When B2 TiRu in No. 221 is calculated with DFT (r2SCAN), the density of states within about 0.2 eV of the Fermi level is 0.232 states/eV per atom, the mean Fermi velocity is 6.942 10⁵ m/s, the elastic constant C12 is 117.9 GPa and the elastic constant C44 is 93.64 GPa.
We ran SOGGA on Fe3As in No. 221 and found that its density of states within about 0.2 eV of the Fermi level is 1.512 states/eV per atom, its mean Fermi velocity is 1.985 10⁵ m/s, its spin polarisation near the Fermi level is -33.21 %, its shear modulus (Hill average) is 16.04 GPa, its Young's modulus (Hill average) is 44.88 GPa and its elastic constant C11 is 77.99 GPa.
We ran MS-B86bl on La4Ge2SSe in No. 65 (at 2 GPa) and found that its density of states within about 0.2 eV of the Fermi level is 0.264 states/eV per atom.
We ran rMS-RPBEl on Rh3Au5 in I-4m2 and found that its density of states within about 0.2 eV of the Fermi level is 1.089 states/eV per atom.